Task: estimate the PBEsol ΔSCF on r²SCAN+rVV10 geometries result for a surface Ti atom (bonded to H and 9 Ti, and to O of the adsorbate; 0.1 Å above the adsorbate-free surface's top heavy atom) beside the adsorbed product of the step H2O → OH* + H* (H2O dissociates at a bond to H) on clean Ti(0001) (at a coverage of 0.84/nm²) (remark: its lab check passed, but had no case like this; the product may have lower forms).
Answer: Ti 2p3/2 binding energy (referenced to the Fermi level, calibrated to one measured line) 453.89 eV and Ti 2p3/2 CLS relative to the substrate component 0.16 eV

Q: What does PBEsol ΔSCF on r²SCAN+rVV10 geometries give for a surface Ti atom (bonded to 5 N, and to Cl of the adsorbate; 0.1 Å below the adsorbate-free surface's top heavy atom; one of 4 alike) beside the adsorbed product of the step Si2Cl6 → SiCl3* + SiCl3* (SiCl3 = trichlorosilyl) on clean TiN(100) surface (at a coverage of 0.86/nm²) (remark: its lab check passed, but had no case like this; its calibration, in a metal, may not carry over; the product may have lower forms)?
A: The Ti 2p3/2 binding energy (referenced to the Fermi level, calibrated to one measured line) is 454.93 eV.

Task: estimate the HSE06 ΔSCF on r²SCAN+rVV10 geometries result for a Ti atom (bonded to 4 F, and to 3 O of the surface) of intact adsorbed TiF4 on bare α-Al2O3(0001) (coverage 0.73 per nm²) (remark: its lab check passed, but had no case like this; partly dissociated, with a bond stretched by over 18%; its calibration, in a metal, may not carry over; less sure, as electrons probably drifted into a level that the hole pulls down; less sure for a transition metal in a compound).
Answer: Ti 2p3/2 BE (vs. E_vac of the adsorbate-free surface, one-point calibration to experiment) 464.88 eV

Task: estimate the r²SCAN ΔSCF result for a Ti atom (bonded to 2 N at 2.11 Å, 3 O at 2.15 to 2.25 Å and 1 Ti at 2.89 Å; 2.0 Å from the defect's centre; in the electrode's outer plane that the polarization points towards) at an N vacancy (1.1 Å into the electrode from the electrode's outer plane that the polarization points towards) in a stack of orthorhombic-phase Hf0.5Zr0.5O2 with TiN(111) top and bottom electrodes and 5.6 O atoms added per nm² (remark: atoms' shifts narrowly missed their lab check; one small model of the interface; the oxide has a head-to-head domain wall).
Answer: Ti 2p3/2 BE (vs. EF, calibrated to one measured line) 454.62 eV and Ti 2p core-level shift relative to the mean binding energy inside the defect-free electrode -0.53 eV

Task: estimate the r²SCAN ΔSCF on r²SCAN+rVV10 geometries result for a surface Ti atom (bonded to 4 O, and to O of the adsorbate; 1.5 Å below the adsorbate-free surface's top heavy atom) beside the adsorbed product of the step OH* + MeOH → OMe* + H2O on hydroxylated anatase TiO2 (001) facet with 4.7 singly coordinated OH groups per nm² (at a coverage of 0.78/nm²) (remark: the real surface's full reconstruction is left out; its calibration, in a metal, may not carry over; the product may have lower forms; less sure for a transition metal in a compound).
Answer: Ti 2p3/2 BE (vs. E_vac of the adsorbate-free surface, one-point calibration to experiment) 463.18 eV

Q: What does r²SCAN ΔSCF on r²SCAN+rVV10 geometries give for a Ti atom (bonded to 4 Br, and to 4 Ir of the surface) of intact adsorbed TiBr4 on clean Ir(111) (at a coverage of 0.98/nm²) (remark: its lab check passed, but had no case like this; its calibration, in a metal, may not carry over; less sure for a transition metal in a compound)?
A: The Ti 2p3/2 binding energy (referenced to the Fermi level, calibrated to one measured line) is 455.11 eV.

Q: What does PBEsol ΔSCF on r²SCAN geometries give for a Ti atom (bonded to 5 N at 1.99 to 2.16 Å; 2.2 Å from the defect's centre; in the electrode's outer plane) at C on O's site (in the electrode's outer plane) in a stack of TiN(001)–amorphous Ta2O5–TiN(001) junction with O added at an areal density of 5.2 nm⁻² (remark: atoms' shifts narrowly missed their lab check; one small model of the interface; includes a wider rearrangement of the stack; atoms move off their sites)?
A: The Ti 2p3/2 BE (vs. EF, calibrated to one measured line) is 455.87 eV, the Ti 2p core-level shift relative to the mean binding energy inside the defect-free electrode is 0.37 eV, the ΔE_init(Ti 2p) relative to the mean binding energy inside the electrode of the defect-free cell is 0.21 eV and the final-state shift ΔE_final(Ti 2p) from the defect-free electrode-interior average is 0.16 eV.

Q: What does PBEsol ΔSCF on r²SCAN+rVV10 geometries give for a Ti atom (in Cl3Ti; bonded to 3 Cl, and to 2 O of the surface) of the adsorbed product of the step O-H* + TiCl4 → O-TiCl3* + HCl on hydroxylated ZnO(10-10) surface of wurtzite with 3.0 terminal OH, 3.0 bridging OH and 3.0 H2O molecules per nm² (at a coverage of 0.75/nm²) (remark: its lab check passed, but had no case like this; its calibration, in a metal, may not carry over; the product may have lower forms; less sure, as electrons probably drifted into a level that the hole pulls down; less sure for a transition metal in a compound)?
A: The Ti 2p3/2 BE (vs. E_vac of the adsorbate-free surface, one-point calibration to experiment) is 461.37 eV.